First-principles data

Task: estimate the r2SCAN result for tetragonal GePoO4 [I4_1/amd].
Answer: bulk modulus 167 GPa

Q: What does r2SCAN+rVV10 give for Bi2Zn2Sb4Te4Se3S4 [P-3m1]?
A: The bulk modulus is 36 GPa.

Q: What does r2SCAN give for MgTe2O5 [P42/nbc]?
A: The bulk modulus is 58 GPa.

Q: What does r2SCAN give for M'-YTaO4?
A: The bulk modulus is 157 GPa.

Q: What does r2SCAN+rVV10 give for trigonal ZnGaIO6 [P321]?
A: The bulk modulus is 176 GPa.

Task: estimate the r2SCAN result for triclinic Al31VTe18S30 [P1].
Answer: bulk modulus 30 GPa

Task: estimate the r2SCAN result for tetragonal Co5ZnGa4 [P4/mmm].
Answer: bulk modulus 159 GPa

Task: estimate the r2SCAN result for monoclinic Mo2CoAs3 [P2_1/m].
Answer: bulk modulus 140 GPa